Computed values

| Formula | Space group | System | Method | Remark | Ionization energy [eV] |
|---|---|---|---|---|---|
| thallium terbium sulfide (TlTbS2) | R-3m | (10-110) slab, top layer S, then TlTb, from the bulk band edges | r2SCAN+rVV10 | 4f levels left out | 4.79 |
| (101) Cu2CdGeSe2S2 surface | C2 | top layer CuS, then CdGeSe2, from the bulk band edges | hybrid DFT (HSE06) | - | 5.81 |
| (103) Sr3Cu2Sc2O5S2 surface | I4/mmm | top layer Sr, then CuO (out of CuScO2) and S, from the bulk band edges | DFT (r2SCAN) | - | 2.88 |
| VMoO5 | P4/n | (001) surface, ending in O over V and 4 O, from the bulk band edges | hybrid DFT (HSE06) | - | 8.50 |
| Ba3Sb4O | P21/c | (011) surface, ending in Sb over Sb and Sb, from the bulk band edges | hybrid DFT (HSE06) | - | 3.74 |
| lanthanum gadolinium oxide (La3Gd5O12) | I212121 | (101) slab, top layer O, then GdO, La2O2, GdO, O and LaO2, from the bulk band edges | hybrid DFT (HSE06) | - | 5.32 |
| (111) Heusler Ru2TiSi surface | - | top layer Ti, then Ru, from the bulk band edges | DFT (r2SCAN) | - | 2.84 |
| (001) C12H12Br3N2Sb surface | P-1 | top layer Br, then HBr, from the bulk band edges | r2SCAN+rVV10 | - | 5.81 |